Computed values

[PBE+D3(BJ)] SnHfSSe3 in P3m1, N(S) center, 1-in-4 replacement (remark: doubtful): net spin moment of the cell = 0.441 μB, largest spin moment on one atom = 0.094 μB
[PBE+D3] ordered Ge0.5Si0.5O2(100) surface in Cmmm, d_slab = 6.1 Å: calculated band gap = 2.7 eV
[DFT (PBE)] Al2NbTi3C2(11-20) surface in P3m1, d_slab = 6.1 Å: mean distance to the nearest neighbour = 2.218 Å, distance between the film's outermost nuclei = 4.584 Å, shortest distance between two atoms = 1.991 Å
[DFT (PBE)] Al2Ga3InN6 in P3m1, neutral O(i) center, pure-element reservoirs, 36-atom supercell: formation energy = 0.6 eV
[PET-OMat-S (machine-learned potential)] PdPt3Fe4 in Cmmm: bulk modulus = 184 GPa
[DFT (PBE)] InScY2N4 in I-4m2, Pb(In) center, 1-in-4 replacement: calculated gap between filled and empty levels = 0.000 eV
[DFT (PBEsol)] nickel(II) oxide in R-3m, Cu(Ni) center, 1-in-14 replacement: substitution energy = 0.5 eV
[optB86b-vdW] bcc niobium(110) surface, d_slab = 9.2 Å: surface energy = 2.4 J/m2; vs experiment: Nb (Im-3m): mean surface energy = 2.1 J/m² (high temperature, near melting point)